First-principles data

gas-phase reaction TaF4(SMe) → TaF4 + SMe | PBE0-D3(BJ) | Ta-S distance to the leaving ligand in the reactant 2.346 Å | total Wiberg-Mayer bond order to the leaving ligand 1.14 | relaxed force constant of the bond that breaks 242 N/m | Bader charge on the leaving ligand in the reactant -0.36 e | electronic dissociation energy to unrelaxed fragments 363 kJ/mol
gas-phase reaction TaF5(SMe2) → TaF5 + Me2S | PBE0-D3(BJ) | Ta-S distance to the leaving ligand in the reactant 2.716 Å | total Wiberg-Mayer bond order to the leaving ligand 0.39 | relaxed force constant of the bond that breaks 79 N/m | Bader charge on the leaving ligand in the reactant 0.17 e | electronic dissociation energy to unrelaxed fragments 138 kJ/mol